Calculated properties

GaHfZr2N4 in P2/m by DFT-PBEsol => bulk modulus 247 GPa
W2Co8NiGa in P3m1 by MACE-MPA-0 (machine-learned potential) => bulk modulus 212 GPa
CdBr3 in C2 by DFT-r2SCAN (remark: doubtful: it relaxed to a cell whose proportions differ from the given one's by over 8%) => bulk modulus 6 GPa
Sr2RuPt3Si4 in P-4m2 by DFT-HSE06 => bulk modulus 125 GPa
CdZn2HgS4 in I-4 by Stillinger-Weber (force field) => bulk modulus 74 GPa
BiHf5N4 in C2/m by PET-OMat-S (machine-learned potential) => bulk modulus 167 GPa
CO2 (carbon dioxide) in P42/mnm by DFT (LDA) => bulk modulus 26 GPa; vs expt.: CO2 (I, Pa-3): bulk modulus = 6.1 GPa
TiPdAl in P63/mmc by DFT-r2SCAN => bulk modulus 149 GPa
PbGeAs2O8 in C2/m, with the lattice vectors of BaGeAs2O8 by DFT-PBEsol => bulk modulus 56 GPa
TiS (titanium monosulfide) in P-6m2 by PET-OMat-S (machine-learned potential) => bulk modulus 138 GPa
Hg3STe2 in P1 by MACE-MPA-0 (machine-learned potential) => bulk modulus 14 GPa
InScN2 in P-3m1 by DFT-PBEsol => bulk modulus 156 GPa